We ran HSE06+D3(BJ) on Ti substituting for Zr in ZrSnSe4 (Pmn21) (1-in-4 replacement) and found that its substitution energy is 0.91 eV.
We ran PBEsol on Zr6C2N (P42/mnm) (remark: without LO-TO splitting) and found that its highest zone-center phonon is 603 cm⁻¹.
We ran r2SCAN on the (100) facet of ZrAsS (Immm) (film thickness 5.4 Å) and found that its mean distance to the nearest neighbour is 2.506 Å, its distance between the film's outermost nuclei is 4.366 Å and its shortest distance between two atoms is 2.415 Å.
When a neutral Sn vacancy (next to 3 Si and 1 Sn) in ordered Sn0.1875Ge0.0625Si0.75 (Cm) (32-atom supercell) is calculated with LAK, the density of states within about 0.4 eV of the Fermi level is 0.103 states/eV per atom.
We ran HSE06 on the (11-20) surface of RbFeO6I (P312) (5.0 Å film) and found that its ionization energy is 8.12 eV.
When Ru substituting for S (3-fold site) in Sb2AsS2 (C2/m) (1 in 12) is calculated with r²SCAN+rVV10+SOC (remark: doubtful: it includes the strain energy of another functional's geometry), the substitution energy is 2.77 eV.
When the (10-10) facet of HfPtGe (P-62m) (film thickness 11.6 Å) is calculated with r2SCAN, the mean distance to the nearest neighbour is 2.611 Å, the distance between the film's outermost nuclei is 10.16 Å and the shortest distance between two atoms is 2.496 Å.
We ran PBEsol on neutral Mg on the Zn site in ordered Mg0.5Zn0.5Rh (P4/mmm) (vs. pure elements, 32 atoms/cell) and found that its formation energy is 0.02 eV.
When a neutral Br vacancy in a sheet of ScOBr (24-atom cell) is calculated with r2SCAN (remark: doubtful), the ionization energy is 4.54 eV.
We ran HISS on the (100) facet of Cs2RbMnO4 (Imm2) (film thickness 6.3 Å) and found that its calculated band gap is 3.50 eV.
We ran GAM on a neutral In vacancy (next to 1 In and 3 Te) in InGaSTe (Pm) (32-atom supercell) (remark: doubtful) and found that its net spin moment of the cell is 0.929 μB.
We ran SG4 on RuRhAl2 (P4/mmm) and found that its density of states within about 0.4 eV of the Fermi level is 0.453 states/eV per atom, its shear modulus (Hill average) is 122.5 GPa, its Young's modulus (Hill average) is 309.3 GPa, its Poisson's ratio (Hill average) is 0.263, its longitudinal speed of sound in a polycrystal is 6.832 km/s and its transverse speed of sound in a polycrystal is 3.875 km/s.
When the (100) facet of WRu3 (I4/mmm) (film thickness 5.7 Å) is calculated with AM05, the calculated band gap is 0.00 eV.
When the (001) facet of Ti3Rh (Cmcm) (film thickness 8.8 Å) is calculated with HSE06 (remark: doubtful: it includes the strain energy of another functional's geometry), the surface energy is 2.30 J/m².
We ran r2SCAN on Ir4Bi4Te3S (R3) and found that its calculated band gap is 0.22 eV.
We ran PET-OMAD-S (machine-learned potential) on CaLaPd4Ga2 (P-6m2) and found that its lowest optical phonon at the zone centre (negative if imaginary) is 48.54 cm⁻¹.
When RbNaHgF6 (P312) is calculated with r2SCAN, the formation energy is -1.88 eV per atom.
When the (101) surface of Y5NiAu4 (P4/mmm) (10.3 Å film) is calculated with HSE06 (remark: doubtful: it includes the strain energy of another functional's geometry), the surface energy is 1.19 J/m².
We ran r²SCAN+D3(BJ) on Zr substituting for Hf (site 1 of 3) in Hf5C4N (C2/m) (1 in 15) and found that its substitution energy is 0.13 eV.
We ran PBEsol on the (110) facet of FeCo4Pt5 (Pmmm) (film thickness 6.5 Å) and found that its magnetic moment is 1.24 μB per atom.
We ran HSE06 on neutral Y on the Cu site in YNiCuZn (R3m) (vs. pure elements, 32 atoms/cell) (remark: doubtful: it includes the strain energy of another functional's geometry) and found that its formation energy is 1.51 eV.
When B1 SrO is calculated with rev-vdW-DF2, the calculated band gap is 3.24 eV. In experiments on it, the band gap is 6.0 eV.
We ran SevenNet-0 (machine-learned potential) on the (11-20) surface of PbVAsO6 (P312) (5.0 Å film) and found that its surface energy is 0.24 J/m².
When the (10-10) surface of Zr6PdSe2 (P-62m) (19.3 Å film) is calculated with r2SCAN, the surface energy is 1.27 J/m².
We ran MACE-MPA-0 (machine-learned potential) on BiSbOS2 (Cmc21) and found that its shear modulus (Hill average) is 13.73 GPa, its Young's modulus (Hill average) is 34.69 GPa, its highest zone-centre vibration of the computed cell is 415.7 cm⁻¹, its Poisson's ratio (Hill average) is 0.264, its longitudinal speed of sound in a polycrystal is 2.680 km/s and its transverse speed of sound in a polycrystal is 1.518 km/s.
When MnRhCoZn (F-43m) is calculated with HSE06, the density of states within about 0.2 eV of the Fermi level is 0.402 states/eV per atom, the spin polarisation near the Fermi level is -54.00 % and the largest spin moment on one atom is 3.961 μB.
We ran r2SCAN on the (100) facet of Ag5Cu2 (C2/m) (film thickness 14.2 Å) and found that its density of states within about 0.2 eV of the Fermi level is 0.284 states/eV per atom.
When YAgSSe (R-3m) is calculated with PET-MAD-S 1.6 (machine-learned potential) (remark: without LO-TO splitting), the highest zone-center phonon is 295 cm⁻¹.
When Cd substituting for Ta in θ-TaN (P-6m2) (1 in 18) is calculated with vdW-DF, the density of states within about 0.4 eV of the Fermi level is 0.197 states/eV per atom.
We ran TM on K2OsBr6 (C2/m) and found that its magnetic moment is 0.22 μB per atom.
When a neutral Co vacancy (site 1 of 3) in NbCoAl (Amm2) (36-atom cell) is calculated with PBEsol, the density of states within about 0.4 eV of the Fermi level is 0.969 states/eV per atom.
We ran HSE06 on a (110) film of La3Zn2Al (about 13 Å thick) and found that its calculated band gap is 0.00 eV.